LDA run on Fe₃As in Pm-3m finished: net magnetization = 0.83 μB/atom
r2SCAN run on Mn4Ir2Rh4Pt2AlGa3 in Fmm2 finished: net magnetization = 1.15 μB/atom
LDA run on UAsS in I4/mmm, (100) surface, 5.7 Å film finished: net magnetization = 0.52 μB/atom
PBEsol run on double perovskite MgLa₂IrO₆ finished: net magnetization = 0.09 μB/atom
HSE06 run on CoSi in R-3m finished: net magnetization = 0.48 μB/atom
r2SCAN run on Mg₆MnGa₂, thin film exposing the (10-10) face, roughly 14 angstroms thick, using the ordered phase's crystallographic axes, outermost gallium atoms replaced by aluminum finished: net magnetization = 0.42 μB/atom
TM run on γ-Ni₂SiO₄ finished: net magnetization = 0.00 μB/atom
rVV10 run on CuAsF₅ in C2/c, 2D form, 2L (remark: not the ground state) finished: net magnetization = 0.14 μB/atom
r2SCAN run on MnRu₂As in Fm-3m, (110)-oriented surface, slab thickness = 8.4 Å finished: net magnetization = 0.84 μB/atom
r2SCAN run on TiMn₂O₆ in P-31m (remark: not the ground state) finished: net magnetization = 0.67 μB/atom
HSE06 run on Zr₅Fe₄Co in P4/mmm, (110)-oriented surface, slab thickness = 4.4 Å finished: net magnetization = 0.54 μB/atom
mTASK run on SmAuBi₂ in P4/nmm finished: net magnetization = 1.46 μB/atom
PBEsol+SOC run on Ti₃In in Fm-3m finished: net magnetization = 0.40 μB/atom
LDA run on Mo₂VSe₅Te in Cm, 2D form, layer count 1 finished: net magnetization = 0.10 μB/atom
r²SCAN+SOC run on RuTlF6 in R-3m finished: net magnetization = 0.37 μB/atom
LDA run on Fe₂CoNi₃ in P-3m1 finished: net magnetization = 1.33 μB/atom
MGGAC run on Ir₂Co, thin film exposing the (110) face, ~9 Å slab cut parallel to the {100} planes of the cubic parent structure finished: net magnetization = 0.88 μB/atom
TM run on MoMnIrSi in F-43m, (110)-oriented surface, slab thickness = 6.3 Å (remark: doubtful) finished: net magnetization = 0.62 μB/atom
r2SCAN run on MnNiGe in Pnma, (001) surface, 10.5 Å film finished: net magnetization = 1.23 μB/atom
LDA run on Co₄Pd in P-3m1, (10-11)-oriented surface, slab thickness = 8.8 Å finished: net magnetization = 1.41 μB/atom
BEEF-vdW run on Fe₄Pt₃Pd₂ in C2/m, (100)-oriented surface, slab thickness = 8.0 Å finished: net magnetization = 1.61 μB/atom
HSE06 run on PtPd₄Ni₄ in I4/mmm, (110)-oriented surface, slab thickness = 11.3 Å (remark: doubtful: the cells may be in different spin or electronic states, so their differences needn't come from the stated change) finished: net magnetization = 0.64 μB/atom
r2SCAN run on Fe4CoPdNi2 in I4mm finished: net magnetization = 1.92 μB/atom
rev-vdW-DF2 run on CdCl2-type CoCl₂ in R-3m finished: net magnetization = 1.00 μB/atom
r2SCAN run on Ru₅Ni₅IrCo in Imm2 finished: net magnetization = 0.56 μB/atom
r2SCAN run on KNaLiNiO2 in I-4m2 finished: net magnetization = 0.17 μB/atom
PBEsol run on hexagonal GdPdAl, (10-10)-oriented surface, slab thickness = 12.4 Å finished: net magnetization = 2.40 μB/atom
optPBE-vdW run on GdCu in Pm-3m finished: net magnetization = 3.56 μB/atom
AM05 run on CoPd₂ in Immm, (010)-oriented surface, slab thickness = 9.2 Å finished: net magnetization = 0.91 μB/atom
WC run on FeCo₅Al₆ in Cmmm, (010)-oriented surface, slab thickness = 6.0 Å finished: net magnetization = 0.26 μB/atom
HSE06 run on LaTiGe in P4/nmm, (100)-oriented surface, slab thickness = 8.2 Å finished: net magnetization = 0.36 μB/atom
PBEsol run on MnFe3PtNi3 in P4mm, (110) surface, 3.7 Å film finished: net magnetization = 1.90 μB/atom